Simulation summary

The recoil ejection of O from the surface of bare monoclinic HfO2(-111) (kick along the outward normal to the O atom, which has 3 O-Hf bonds to the surface and lies 0.46 Å below the highest atom, 1.31 nm² cell at 0 K, one trajectory after a recoil of 10.77 eV) was studied in r2SCAN molecular dynamics, where its rise of the O (at 56.74 fs) equals 3.52 Å and its rise of the O (at 71.35 fs) equals 4.04 Å.
Within r2SCAN molecular dynamics, the recoil ejection of O from the surface of initially bare TiN(100), then modified (N replaced by O: 5.6 per nm²) (kick along the outward normal to the O atom, which has 5 O-Ti bonds to the surface and lies 0.16 Å below the highest atom, 0.71 nm² cell at 0 K, one trajectory after a recoil of 9.549 eV) is found to have a rise of the O (at 49.33 fs) of 3.56 Å and a rise of the O (at 59.49 fs) of 4.01 Å.